DFT results

bare InP(110), reaction InMe3 → InMe2* + Me* (dissociative adsorption), 1.47 nm² cell / r²SCAN+rVV10 / product-state bond length of the newly formed In–P bond: 2.51 angstrom / product-state bond length of the newly formed C–In bond: 2.17 angstrom